- monoclinic AgAl2O2(PO4) in C2/c: r2SCAN meta-GGA electron density of states mass 0.52 m_e, effective density of conduction states at 300 K 9.5e+18 per cm³, distance to the next conduction band 2.25 eV, hole mass 7.8 m_e, hole density of states mass 7.2 m_e, effective density of valence states at 300 K 4.8e+20 per cm³
- orthorhombic BiAuO3 in Pbcm: r2SCAN meta-GGA electron density of states mass 1.7 m_e, effective density of conduction states at 300 K 5.6e+19 per cm³, distance to the next conduction band 0.00 eV, hole mass 0.95 m_e, hole density of states mass 1.1 m_e, effective density of valence states at 300 K 2.9e+19 per cm³